Simulation summary

According to LDA, AgHg2BSe4 (space group I-4) has a formation energy of -0.11 eV atom⁻¹.